Calculated properties

When Si GB diffusion in fcc Ir (along the Σ7 (321)[-111] symmetric tilt GB) is calculated with RPBE (remark: the same calculation in r2SCAN missed its lab check), the activation energy for diffusion along [-111] (including any defect formation energy) is 2.17 eV, the activation energy for diffusion along [1-45] (including any defect formation energy) is 2.30 eV, the activation energy in the easiest direction minus the bulk value is -0.81 eV and the effective boundary activation energy with segregation, Qgb + E_seg, minus the bulk activation energy (lowest-Q direction) is -1.71 eV.

When Si transport along the coincidence interface of Rh(111) with TaN(0001) of WC type, N-terminated (periodic interface cell with 16:13 surface cells, 13.9° between the lattices, TaN strain 1.5% × 1.5%) is calculated with r²SCAN (remark: this method missed its lab check; an idealized interface), the activation energy for diffusion along [-101] (including any defect formation energy) is 1.89 eV, the activation energy for diffusion along [1-21] (including any defect formation energy) is 1.89 eV, the activation energy in the easiest direction minus the bulk value is -0.96 eV and the effective boundary activation energy with segregation, Qgb + E_seg, minus the bulk activation energy (lowest-Q direction) is -1.24 eV.

When Cu diffusion along the coincidence interface of Ru(0001) with Si-terminated 3C-SiC(111) (periodic interface cell with 4:3 surface cells, 30° between the lattices, SiC strain 1.4% × 1.4%) is calculated with GGA-PBEsol (remark: the same calculation in r2SCAN missed its lab check; an idealized interface; metastable, as the host can rebuild around the defect), the activation energy for diffusion along [2-1-10] (including any defect formation energy) is 3.47 eV, the activation energy for diffusion along [01-10] (including any defect formation energy) is 3.47 eV, the activation energy in the easiest direction minus the bulk value is -1.55 eV and the effective boundary activation energy with segregation, Qgb + E_seg, minus the bulk activation energy (lowest-Q direction) is -2.33 eV.

We ran GGA-PBEsol on intergranular diffusion of Re along the Σ5 (310)[001] symmetrical tilt boundary in fcc Rh (remark: the same calculation in r2SCAN missed its lab check) and found that its activation energy for diffusion along [001] (including any defect formation energy) is 1.68 eV and its activation energy for diffusion along [1-30] (including any defect formation energy) is 2.02 eV.